With vdW-DF-cx, we obtain for CS₂ [P4₂/mnm] (remark: doubtful) a conduction-band effective mass of 1.17 m₀.

With HSE06, we obtain for Li₂MgGeTe₄ [I4̄] (remark: doubtful) a conduction-band effective mass of 0.53 m₀.

Calculations on SnSe₂ [R3̄m] (+2% axial strain in the [112̄0] direction) with HSE06+D3 yield a c lattice constant of 19.34 Å, a mass density of 5.580 g cm⁻³, a mean NN distance of 2.684 Å, a shortest Se nearest-neighbour distance of 2.684 Å, a d_max from Se to its first coordination shell of 2.717 Å and a strain averaged over the two transverse directions of -0.531 %. In experiments on unstrained SnSe2 (trigonal, P-3m1), the density is 6.01 g/cm³.

With MACE-MPA-0 (machine-learned potential), we obtain for Ca₃GeSe₄ [P4/mmm] (remark: without LO-TO splitting) a highest-frequency Γ mode without LO–TO splitting of 196 cm⁻¹.

With LDA, we obtain for MoCu₃ [Fm3̄m] (using the TiCu₃ cell parameters) an electronic density of states near the Fermi level (within about 0.2 eV) of 0.779 states/eV per atom and a Fermi velocity averaged over the Fermi surface of 2.548 10⁵ m/s.

With rev-vdW-DF2, we obtain for PdSe₅SF₂ [P1] a computed min. direct gap of 0.682 eV.

Calculations on Ta₂SiSeTe [P3m1] with rev-vdW-DF2 (remark: without LO-TO splitting) yield a highest-frequency Γ mode without LO–TO splitting of 424 cm⁻¹.

With PBEsol, we obtain for Nb₂MoIr [P4/mmm] an electronic density of states near the Fermi level (within about 0.2 eV) of 0.732 states/eV per atom and a Fermi velocity averaged over the Fermi surface of 4.120 10⁵ m/s.

With rSCAN, we obtain for Mg₂Mn₂S₃Se [R3m] (using the Mg₂Cd₂S₃Se cell parameters) a net magnetic moment μ of 1.25 Bohr magnetons per atom.

With r2SCAN+D4, we obtain for RnF₃ [P2₁/c] (using the XeF₃ cell parameters) a computed min. direct gap of 3.466 eV.

Calculations on MgMnF6 [Fm-3m] (spins parallel) with PBEsol yield a net magnetic moment μ of 0.38 Bohr magnetons per atom.

With OFR2, we obtain for HfFeBC [P4/nmm] ((001)-plane biaxial strain: +1.5%) (remark: not the ground state) a computed band-gap energy of 0.00 eV.

With MACE-MPA-0 (machine-learned potential), we obtain for Ti2CoCu [P4/mmm] a ΔHf of -0.21 eV per atom.

With PBEsol+D3(BJ), we obtain for Al₄GaNP₄ [Imm2] (-1% axial strain in the [001] direction) a hole effective mass mh* harmonically averaged over directions of 0.449 m₀.

With SCAN+rVV10, we obtain for Fe₂PtNi₉ [P4/mmm] an electronic density of states near the Fermi level (within about 0.4 eV) of 0.797 states/eV per atom, a spin polarization near the Fermi level of -58.96 % and a largest on-site spin moment of 3.119 Bohr magnetons.

With rVV10, we obtain for PbTe [I4/mmm] an electronic density of states near the Fermi level (within about 0.2 eV) of 0.131 states/eV per atom.